DFT results

According to WC, orthorhombic Y<sub>2</sub>Re<sub>4</sub>SiGeC<sub>2</sub> (space group Amm2, #38) has a DOS within ~0.2 eV of E<sub>F</sub> of 0.470 states/eV per atom.

At the vdW-DF level, Hf2MoS3Te3 (space group Cm) shows a DOS within ~0.2 eV of E<sub>F</sub> of 0.726 states/eV per atom.